Computed values

Ag4In2SbAsSe8 [Cm] by HSE06 -> mean distance from Sb to its 4 nearest neighbours 2.749 Å, mean distance from As to its 4 nearest neighbours 2.618 Å
rhombohedral Ta6Nb [R-3] by HSE06 -> density of states within about 0.4 eV of the Fermi level 1.101 states/eV per atom
NbV6Mo2, film with its surfaces parallel to the (001) planes, around 9 Å in thickness, indices relative to the ordered structure's axes, outermost V exchanged for Ta by SG4 -> density of states within about 0.2 eV of the Fermi level 1.315 states/eV per atom
TaSe2 [P-6m2], Sn substituting for Se (site 1 of 4), 1 in 32 by LDA (remark: doubtful: it includes the strain energy of another functional's geometry) -> substitution energy 1.70 eV
monoclinic HfSSe [C2/c], isolated sheet, N = 2 layers by LDA -> hole mass (harmonic mean over directions) 0.197 m_e
trigonal GaAl3P3As [P3m1] by HSE06 -> lattice constant a 3.898 Å, lattice constant c 12.82 Å, density 3.136 g/cm³, mean distance to the nearest neighbour 2.384 Å, shortest distance between two atoms 2.377 Å
tetragonal ZrTa3C4 [I4/mmm], neutral Zr monovacancy (VZr), 32-atom supercell, elemental reference states by r2SCAN (remark: doubtful) -> formation energy 5.12 eV
tetragonal Ba2Sc2O5 [P4/mmm], Sc-site Ti (TiSc), 1/8 substitution by r2SCAN -> lattice constant a 4.127 Å, lattice constant c 8.231 Å, mean distance from the doped site to its 5 nearest neighbours 1.946 Å, change in volume per atom -1.191 %
cubic GdCu2In(110) slab [Fm-3m], film thickness 7.0 Å by PBEsol+SOC -> net magnetic moment 1.81 μB per atom
rhombohedral Ba2PdAu6Si(11-20) slab [R-3m], film thickness 9.9 Å by SevenNet-l3i5 (machine-learned potential) -> surface energy 0.54 J/m²
cubic Zr2Ir6B(111) slab [Fm-3m], film thickness 4.6 Å by HSE06 -> density of states within about 0.2 eV of the Fermi level 0.288 states/eV per atom
SiBiTe3, Bi-site Pb (PbBi) in a sheet, 1/6 substitution by LDA (remark: doubtful) -> net spin moment of the cell 0.000 μB, largest spin moment on one atom 0.000 μB
CuAlTe2 [I-42d], Ga substituting for Cu, 1 in 10 by OFR2 -> calculated widest gap near the Fermi level 0.734 eV, calculated gap between filled and empty levels 0.734 eV [observed: undoped CuAlTe2 (chalcopyrite, I-42d): band gap 2.06 eV (300 K)]
tetragonal YbRu2Si2 [I4/mmm], neutral Ru monovacancy (VRu), 25-atom supercell, elemental reference states by BEEF-vdW -> formation energy 2.58 eV
Cu2ZnSiS2Te2 [C2], Br substituting for S, 1 in 8 by HSE06 -> calculated widest gap near the Fermi level 0.783 eV, calculated gap between filled and empty levels 0.000 eV
rhombohedral CoRh3As4S4 [R3] by HSE06 -> density 7.085 g/cm³, mean distance to the nearest neighbour 2.302 Å, lattice constant a 8.076 Å, lattice constant c 9.902 Å, mean distance from Rh to its 6 nearest neighbours 2.405 Å, mean distance from Co to its 6 nearest neighbours 2.340 Å
Cd4SSe2Te [I-42m], I substituting for Se, 1 in 8 by r2SCAN+SOC (remark: doubtful: it includes the strain energy of another functional's geometry) -> substitution energy 1.20 eV
FeNi4Al [C2/m] by PBEsol -> formation energy -0.24 eV per atom
Cs2BaI4 [C2/m] by PBEsol -> volume 50.1 Å³ per atom
Mn2Co3Al [Cmmm], (010) surface, 5.9 Å film by PBEsol -> net magnetic moment 1.36 μB per atom
tetragonal Ca2IrCuN [P4/mmm], Ir-site Ru (RuIr), 1/6 substitution by r2SCAN -> substitution energy 0.64 eV
tetragonal SrCaNb2O6 [I-42m], Ca-site Mg (MgCa), 1/4 substitution by HSE06 -> density of states within about 0.4 eV of the Fermi level 0.252 states/eV per atom
hexagonal Sc2TeSe(11-20) slab [P-6m2], film thickness 7.7 Å by PBEsol -> work function 3.46 eV
Mg5Rh4In [P4/mmm], (110) surface, 6.6 Å film by r2SCAN -> calculated band gap 0.00 eV